Calculated properties

Calculations on polar orthorhombic (Pca21) ZrO2 with Sr on 9.38% of the cation sites and compensating vacancies on 4.69% of the O sites (stress-free, one quasi-random Zr29Sr3O61 cell) with HSE06 (remark: not checked against measurements; the polar phase is strongly distorted) yield a theoretical bandgap (counting any defect levels) of 5.2 eV. With r2SCAN, we obtain for layered hexagonal AlN alloyed with Sr and Sn (4.17% and 4.17% of the cation sublattice, respectively), flat layers imposed (stress-free, one quasi-random Al44Sr2Sn2N48 cell) (remark: the same calculation in HSE06 missed its lab check) a theoretical bandgap (counting any defect levels) of 2.9 eV. Calculations on perovskite CaTiO3:La,Al (1 La_Ca + 1 Al_Ti per 8 f.u.) (one quasi-random cell, stress-free, space group P1) with HSE06 on r2SCAN+rVV10 geometries (remark: not checked against measurements) yield a theoretical bandgap of 3.8 eV. With HSE06 on r2SCAN+rVV10 geometries, we obtain for Ga-substituted polar orthorhombic Hf0.5Zr0.5O2 with Ga on 12.5% of cation sites and 3.12% of the O sites vacant to compensate it (stress-free, one quasi-random Hf14Zr14Ga4O62 cell, lowest unconstrained path found for polarization reversal in 32 formula units) a theoretical bandgap (at the transition state) of 5.1 eV. Calculations on rock salt-type ZnO:Sr (25% of cations) (stress-free, one quasi-random Zn36Sr12O48 cell) with r2SCAN+rVV10 (remark: the same calculation in HSE06 missed its lab check) yield a theoretical bandgap (counting any defect levels) of 2.0 eV. Calculations on an anatase cell of 8 TiO2 units with 1 Be and 2 Ta occupying Ti positions (lowest arrangement found, stress-free, space group P1) with r2SCAN+rVV10 (remark: not checked against measurements) yield a theoretical bandgap of 2.6 eV. Calculations on the 180° wall between polar domains on the (21-30) plane of wurtzite InN (an IDB* with a kink every 2½ cells, whose step moves those kinks, at +4% biaxial strain across the polar axis) with r2SCAN+rVV10 (remark: not checked against measurements; one structure has almost no gap; small changes of the gap are unreliable) yield a theoretical bandgap (of a single domain, on the supercell's k-mesh) of 0.1 eV, a theoretical bandgap (with the walls, on the supercell's k-mesh) of 0.0 eV, a valence band maximum relative to that of a single domain of 0.04 eV and a conduction band edge relative to a single domain's of -0.03 eV. Calculations on wurtzite Al0.75Sc0.25N:Zr with 12.5% cation-site substitution and 4.17% of cation sites vacant for charge compensation (stress-free, one quasi-random Al28Sc12Zr6N48 cell) with HSE06 on r2SCAN+rVV10 geometries (remark: this method missed its lab check) yield a theoretical bandgap (counting any defect levels) of 3.6 eV. With r2SCAN+rVV10, we obtain for Sn-doped t-ZrO2 (P42/nmc) with 3.12% cation substitution and 1.56% of O sites vacant, the vacancies left uncompensated (stress-free, one quasi-random Zr31SnO63 cell) (remark: not checked against measurements) a theoretical bandgap (counting any defect levels) of 3.2 eV. With HSE06 on r2SCAN+rVV10 geometries, we obtain for tetragonal (P42/nmc) HfO2 with Fe on 12.5% of the cation sites and compensating vacancies on 3.12% of the O sites (stress-free, one quasi-random Hf28Fe4O62 cell) (remark: not checked against measurements; the tetragonal cell is distorted, and is tetragonal only on average) a theoretical bandgap (counting any defect levels) of 3.6 eV. With HSE06 on r2SCAN+rVV10 geometries, we obtain for In-doped tetragonal (P42/nmc) HfO2 with In on 12.5% of cation sites and compensating vacancies on 3.12% of O sites (stress-free, one quasi-random Hf28In4O62 cell) (remark: not checked against measurements; the tetragonal cell is distorted, and is tetragonal only on average) a theoretical bandgap (counting any defect levels) of 5.2 eV. Calculations on rock-salt BeO with G0W0@PBEsol on r2SCAN+rVV10 geometries (remark: not checked against measurements; the rock-salt cell is probably only metastable; the structure is a saddle, not a minimum) yield a theoretical bandgap of 11.3 eV. Experimentally, BeO (P63mc) has a band gap of 10.5 eV.